| compound | symmetry | case | theory | remark | result |
|---|---|---|---|---|---|
| 4H-SiC | P63mc | (10-10) surface, 8.0 Å film, hydrogen-capped | PBEsol | - | conduction band minimum below the vacuum level 2.37 eV |
| ordered In$_{0.5}$Al$_{0.5}$N | I$\bar{4}$2d, #122 | (110) face, 8.2 Å thick | HSE06 | - | ionization potential (IP) 5.93 eV |
| LaAgF$_{4}$ | R$\bar{3}$m, #166 | - | SevenNet-l3i5 (machine-learned potential) | - | second-order elastic constant C$_{44}$ 8.61 GPa; isotropic Poisson ratio (VRH) 0.375; polycrystalline longitudinal sound velocity 3.834 km/s; aggregate shear-wave velocity V$_{S}$ 1.713 km/s; elastic-constant Debye temperature T$_{D}$ 223.4 K |
| ordered In$_{0.5}$Ga$_{0.5}$Te | - | Pb replacing Ga (Pb$_{Ga}$) in a sheet, sublattice concentration 1/9 | PBE | - | substitutional energy 0.86 eV |
| W$_{5}$Mo | Cmmm, #65 | (010) face, 4.5 Å thick | LDA | - | work function 4.60 eV |
| Nb | Im-3m | (001) surface, 6.6 Å film | rev-vdW-DF2 | - | electronic DOS in a window of about ±0.2 eV centered on the Fermi energy 1.861 states/eV per atom |
| HfZrTiN$_{3}$ | P3m1, #156 | neutral Zr on the Ti site (Zr$_{Ti}$), relative to the pure elements, supercell of 24 atoms | PET-OMAD-S (machine-learned potential) | - | E$_{form}$ 0.06 eV |
| Ru$_{2}$CoNi | Pmmm, #47 | (110) face, 8.4 Å thick | PBE | doubtful: it includes the strain energy of another functional's geometry | γ$_{surf}$ 2.27 J/m^2 |